Compound & Symmetry & System & Method & Remark & IP [eV] \\
\hline
monoclinic W3S4Se2 & Cm & freestanding sheet, 1 layer & optB88-vdW & doubtful & 5.32 \\